Computed values

compound, space group, method, result
AgIr2O6, P-31m, r²SCAN, nearest neighbours (Ir–O) 1.95 Å; nearest neighbours (Ag–O) 2.33 Å
Ca4AmN5, I4/m, r²SCAN, nearest neighbours (Am–N) 2.09 Å; nearest neighbours (Ca–N) 2.42 Å
Sr2PdAg, P2_1/m, r²SCAN, nearest neighbours (Pd–Ag) 2.83 Å; nearest neighbours (Sr–Pd) 3.23 Å
Sc4MgRu, P4/mmm, r²SCAN, nearest neighbours (Sc–Ru) 2.76 Å; nearest neighbours (Sc–Mg) 3.23 Å